We ran DFT (PBE) on the CuAu-type InMg(110) surface (d_slab = 13.9 Å) and found that its vacuum work function is 3.90 eV.